Computed values

InSb in P63/mmc by LDA → density of states within about 0.2 eV of the Fermi energy 0.524 states/eV per atom, average band velocity magnitude at E_F 8.220 10⁵ m/s
Zr3GeP in P-1 by BEEF-vdW → density of states within about 0.4 eV of the Fermi energy 0.589 states/eV per atom
C10H6N4O4 in Fmmm, under an applied pressure of 0.5 GPa by PET-MAD-S 1.6+D3(BJ) (machine-learned potential) → min. optical phonon freq. at Γ (imag. as negative) 91.83 cm-1
Ru2Hf2C3 in C2/m, +2.25% strain along [001], no Poisson relaxation by r2SCAN → density of states within about 0.2 eV of the Fermi energy 0.511 states/eV per atom, total energy per atom referenced to zero strain 6.985 meV/atom, σ (uniaxial, tension positive) 7.817 GPa
InAl5NAs5 in Pmm2 by r2SCAN → formation energy -0.5 eV per atom
PtCo3 in Pm-3m, -2.4% (110) biaxial strain, out-of-plane dimension fixed by PBEsol → mean distance to the closest neighbouring atom 2.488 Å, minimum first-shell distance around Pt 2.488 Å, maximum first-shell Pt–neighbour separation r_max 2.549 Å
LuBiC3N6 in R3, ε_biax = +2% in the (0001) plane by PBEsol → m_h* (harmonic average over directions) 1.428 m0, total energy per atom referenced to zero strain 2.889 meV/atom, direction-averaged in-plane stress σ_ip (positive for tension) 1.581 GPa
CsKP3 in Fmmm by r2SCAN → formation energy -0.6 eV per atom
Co7Ag in Fmm2, ε_biax = +1% in the (001) plane by EAM (force field) → total energy per atom referenced to zero strain 1.735 meV/atom, direction-averaged in-plane stress σ_ip (positive for tension) 2.307 GPa
NaLa2TlSe3S in C2/m, C2/m ordered phase, 50% dissimilar pairs by PET-MAD-S 1.6 (machine-learned potential) → transverse acoustic velocity v_T in polycrystalline form 1.926 km s⁻¹, Debye temperature derived from elastic moduli 205.2 K
trirutile Ta2VO6, ε_biax = +2% in the (100) plane by HSE06 (remark: not the ground state) → highest spin moment of any atom 2.571 Bohr magnetons
TiMoAs in P-62m by PBEsol → cell volume per atom 15 Å3/atom
Ca3LaSe4 in Cmmm by MS-B86bl (remark: doubtful: it includes the strain energy of another functional's geometry) → formation energy -2.0 eV per atom
BaFeNiP2O8 in R3 by r2SCAN → formation energy -2.4 eV per atom
VCu2 in Immm by r2SCAN → transverse acoustic velocity v_T in polycrystalline form 2.500 km s⁻¹, Debye temperature derived from elastic moduli 367.0 K
MoIrCu2Al2 in Fmm2 by PET-OMat-S (machine-learned potential) → min. optical phonon freq. at Γ (imag. as negative) 80.62 cm-1
Nb3Cr3Ge2 in R32 by PET-OMat-S (machine-learned potential) → G_Hill 76.52 GPa, modulus of elasticity (Hill average) 201.7 GPa, C11 286.0 GPa, C12 141.6 GPa, C13 131.0 GPa, C33 285.6 GPa
Zr2Au4Ag3 in C2/m by PBEsol → density of states within about 0.2 eV of the Fermi energy 0.407 states/eV per atom
ZrCu2Sn in P63/mmc, -3.6% biaxial strain in the (0001) plane, other dimensions held by PET-OMat-S (machine-learned potential) → total energy per atom referenced to zero strain 45.71 meV/atom, direction-averaged in-plane stress σ_ip (positive for tension) -12.98 GPa
Pd7In in I4/mmm, -4.5% uniaxial strain along [001], other dimensions held by r2SCAN (remark: doubtful) → total energy per atom referenced to zero strain 22.41 meV/atom
TiMo6 in Fmmm by PET-OMAD-S (machine-learned potential) → cell volume per atom 15 Å3/atom
CaZnOTe in P6_3mc by evGW0@PBEsol → theoretical direct band gap 2.799 eV
MgCd2Zn2O5 in C222 by PBEsol → electron effective mass m* 0.12 m0
HfAsO4F in C2/m by HSEsol → theoretical direct band gap 6.672 eV
KHg2PSe4 in I222 by HSE06 → cell volume per atom 28 Å3/atom
matlockite-type GdOCl, +1.5% strain applied along the [001] axis by r2SCAN → cell volume per atom 18 Å3/atom
TaS2 in R-3m by r2SCAN → density of states within about 0.2 eV of the Fermi energy 0.508 states/eV per atom, average band velocity magnitude at E_F 5.276 10⁵ m/s
RuPt2Ni2Si5 in P4mm by TM (remark: doubtful: it includes the strain energy of another functional's geometry) → formation energy -0.4 eV per atom
SrNi2Pb2 in I4/mmm by SevenNet-0 (machine-learned potential) (remark: doubtful: it relaxed to a cell whose proportions differ from the given one's by over 8%) → min. optical phonon freq. at Γ (imag. as negative) -42.35 cm-1
ordered In0.25Al0.75Se in P6_3mc, lattice fixed to that of InAl3Te4 by rev-vdW-DF2 → lowest photon energy hν with α ≥ 10 μm⁻¹ 2.290 eV, R(589 nm) 26.86 %, index of refraction n for 589 nm light 3.119, extinction coefficient κ (λ = 589 nm) 0.305, index of refraction n for 193 nm light 1.443, extinction coefficient κ (λ = 193 nm) 2.029
NiFe3O6 in Cmmm by PBEsol+SOC (remark: not the ground state) → net magnetization 0.7 μB per atom
TaMoO5 in Pmma by PBEsol (remark: without LO-TO splitting) → highest Γ-point phonon frequency 823 cm-1